Computed values

Q: What does PBEsol give for rhombohedral SnGe9 in R3m?
A: The lattice parameter a is 4.080 angstrom and the cell length c is 49.98 angstrom.

Q: What does PBEsol give for a 2D sheet of Bi3SbS6?
A: The lattice parameter a is 3.953 angstrom, the lattice parameter b is 6.867 angstrom and the thickness t measured between outermost atomic centres is 6.578 angstrom.

Q: What does PBE give for a Sb_Hg center in cinnabar HgTe in P3121 (site fraction 1/12)?
A: The lattice parameter a is 4.663 angstrom, the cell length c is 10.68 angstrom, the mean dopant–neighbour distance over the 2 closest atoms is 2.959 angstrom and the lattice volume change on a per-atom basis is -1.980 %.

Task: estimate the PBE result for hexagonal LiNbO2 in P63/mmc.
Answer: lattice parameter a 2.920 angstrom, cell length c 10.53 angstrom, density 5.631 g/cc, mean distance to the closest neighbouring atom 2.135 angstrom and closest atom–atom distance 2.131 angstrom
In experiments on LiNbO2 (P63/mmc), a = 2.906, c = 10.447 Å (hexagonal, X-ray powder diffraction).

Q: What does PBEsol give for monoclinic ScGaAl2O6 in Cm?
A: The lattice parameter a is 12.36 angstrom, the lattice parameter b is 3.060 angstrom and the cell length c is 5.785 angstrom.

Task: estimate the PBEsol result for a Sc_Hf center (site 2 of 2) in tetragonal Hf3ZrO8 in P-42m (site fraction 1/6).
Answer: lattice parameter a 5.060 angstrom, cell length c 5.099 angstrom and lattice volume change on a per-atom basis 0.129 %

Task: estimate the PBEsol result for a Nb_Ta center (site 2 of 2) in trigonal TaSi2C3 in P3m1 (site fraction 1/8).
Answer: lattice parameter a 3.161 angstrom, cell length c 16.00 angstrom, mean dopant–neighbour distance over the 4 closest atoms 2.061 angstrom and lattice volume change on a per-atom basis -0.052 %

Q: What does PBE give for zincblende SiGe in F-43m?
A: The lattice parameter a is 5.611 angstrom.

Q: What does PBE give for Te-I?
A: The lattice parameter a is 4.490 angstrom, the cell length c is 5.949 angstrom, the density is 6.120 g/cc, the mean distance to the closest neighbouring atom is 2.885 angstrom and the closest atom–atom distance is 2.885 angstrom.
As measured, Te (P3121) has a = 4.457, c = 5.926 Å (hexagonal A8) and a density of 6.24 g/cm³ (hexagonal-rhombohedral, 293 K).

Task: estimate the PBEsol result for an In_Ge center in hexagonal Ge3Si3N8 in P-6 (site fraction 1/6).
Answer: lattice parameter a 7.957 angstrom, cell length c 3.023 angstrom, mean dopant–neighbour distance over the 4 closest atoms 2.033 angstrom and lattice volume change on a per-atom basis 3.381 %

Q: What does PBEsol give for rhombohedral Ta2BP in R-3m?
A: The lattice parameter a is 3.333 angstrom, the cell length c is 17.28 angstrom, the density is 12.10 g/cc, the mean distance to the closest neighbouring atom is 2.338 angstrom and the closest atom–atom distance is 2.265 angstrom.

Q: What does LDA give for tetragonal Re2B in I4/mcm?
A: The lattice parameter a is 5.473 angstrom and the cell length c is 4.547 angstrom.

Task: estimate the PBE+D3(BJ) result for a Br_Cl center in beta-ZrNCl (site fraction 1/8).
Answer: lattice parameter a 3.605 angstrom, cell length c 27.83 angstrom, mean dopant–neighbour distance over the 6 closest atoms 3.035 angstrom and lattice volume change on a per-atom basis 1.317 %

Task: estimate the PBEsol result for La substituting for Sr in SrZnNF in P4/nmm (25% La).
Answer: lattice parameter a 3.653 angstrom, cell length c 8.439 angstrom, mean dopant–neighbour distance over the 4 closest atoms 2.423 angstrom and lattice volume change on a per-atom basis 0.447 %

Task: estimate the PBE result for Cd5HgSe2Te4 in P3m1.
Answer: lattice parameter a 4.585 angstrom and cell length c 22.55 angstrom

Q: What does r2SCAN give for a Ga_Si center (site 1 of 4) in monoclinic TiPt3Si4 in Pm (site fraction 1/16)?
A: The lattice parameter a is 5.551 angstrom, the lattice parameter b is 3.574 angstrom, the cell length c is 6.197 angstrom, the mean dopant–neighbour distance over the 8 closest atoms is 2.665 angstrom and the lattice volume change on a per-atom basis is 0.524 %.